compound, symmetry, case, theory, remark, result, measured
triclinic ZnAl₃AsSe₄, "P1, no. 1", -, HSE, -, density 4.132 g/cm³; mean distance to the nearest neighbour 2.407 Å; lattice constant a 5.587 Å; lattice constant b 6.779 Å; lattice constant c 6.844 Å; mean distance from the Al site to its 4 nearest neighbours 2.413 Å, -
tetragonal YHf₂N₃, "I4/mmm, no. 139", -, r²SCAN, -, density 10.91 g/cm³; mean distance to the nearest neighbour 2.244 Å; lattice constant a 3.278 Å; lattice constant c 13.82 Å; mean distance from the Hf site to its 6 nearest neighbours 2.298 Å, -
tetragonal Cu₅AgNi₂, "I4/mmm, no. 139", -, r²SCAN, -, density 9.486 g/cm³; mean distance to the nearest neighbour 2.494 Å; lattice constant a 3.653 Å; lattice constant c 14.24 Å; mean distance from the Ag site to its 12 nearest neighbours 2.621 Å, -
Ti2WAl3, Cmmm, -, r²SCAN, -, density 6.387 g/cm³; mean distance to the nearest neighbour 2.710 Å; lattice constant a 4.046 Å; lattice constant b 11.08 Å; lattice constant c 4.180 Å; mean distance from the W site to its 12 nearest neighbours 2.793 Å, -
HgZnSSe, P63mc, -, HSE, -, density 6.377 g/cm³; mean distance to the nearest neighbour 2.434 Å; lattice constant a 4.104 Å; lattice constant c 13.46 Å; mean distance from the Hg site to its 4 nearest neighbours 2.576 Å, -
Sr2LaRuO6, P4/mmm, -, r²SCAN, -, density 5.422 g/cm³; mean distance to the nearest neighbour 2.196 Å; lattice constant a 4.267 Å; lattice constant c 8.598 Å; mean distance from the La site to its 6 nearest neighbours 2.227 Å, -
orthorhombic TiVPt₁₄, "Imm2, no. 44", -, r²SCAN, -, density 19.34 g/cm³; mean distance to the nearest neighbour 2.744 Å; lattice constant a 5.507 Å; lattice constant b 9.233 Å; lattice constant c 9.559 Å; mean distance from the Ti site to its 12 nearest neighbours 2.777 Å, -
rhombohedral Pd₃AgCu₂Au₂, "R3m, no. 160", -, GGA-PBEsol, -, density 13.38 g/cm³; mean distance to the nearest neighbour 2.607 Å; lattice constant a 4.376 Å; lattice constant c 21.29 Å; mean distance from the Pd site to its first shell of neighbours 2.820 Å, -
Hg6Se4TeS, C222, -, r²SCAN, -, density 7.752 g/cm³; mean distance to the nearest neighbour 2.648 Å; lattice constant a 6.217 Å; lattice constant b 18.59 Å; lattice constant c 6.226 Å; mean distance from the Hg site to its 4 nearest neighbours 2.693 Å, -
orthorhombic CaInSn₄, "Immm, no. 71", -, r²SCAN, -, density 6.218 g/cm³; mean distance to the nearest neighbour 3.100 Å; lattice constant a 4.514 Å; lattice constant b 6.876 Å; lattice constant c 10.84 Å; mean distance from the Ca site to its 14 nearest neighbours 3.597 Å, -
CoMn7, Fm-3m, -, r²SCAN, not the ground state; doubtful, density 8.888 g/cm³; mean distance to the nearest neighbour 2.447 Å; lattice constant a 6.920 Å; mean distance from the Mn site to its 12 nearest neighbours 2.447 Å, -
rhombohedral Ag₃AsO₃, "R3c, no. 161", -, r²SCAN, -, density 7.467 g/cm³; mean distance to the nearest neighbour 1.978 Å; lattice constant a 8.066 Å; lattice constant c 10.57 Å; mean distance from the O site to its 4 nearest neighbours 2.215 Å, -
cubic P, "Pa3̄, no. 205", -, r2SCAN+D3(BJ), -, density 1.470 g/cm³; mean distance to the nearest neighbour 1.891 Å; lattice constant a 6.542 Å; mean distance from the P site to its first shell of neighbours 1.891 Å, P (phase not stated): density 1.83 g/cm³ (293 K)
TiTaGe, P4/nmm, -, r²SCAN, -, density 9.766 g/cm³; mean distance to the nearest neighbour 2.628 Å; lattice constant a 3.774 Å; lattice constant c 7.197 Å; mean distance from the Ti site to its 5 nearest neighbours 2.705 Å, -
triclinic C₆H₄BrPO₂, "P1, no. 1", at 2 GPa, HSE06+D3, -, density 2.169 g/cm³; mean distance to the nearest neighbour 1.233 Å; mean distance from the P site to its 3 nearest neighbours 1.879 Å, -
trigonal Nb₂Ti₃Cu₄, "P3̄m1, no. 164", -, r²SCAN, -, density 7.212 g/cm³; mean distance to the nearest neighbour 2.574 Å; lattice constant a 4.386 Å; lattice constant c 8.065 Å; mean distance from the Cu site to its 8 nearest neighbours 2.662 Å, -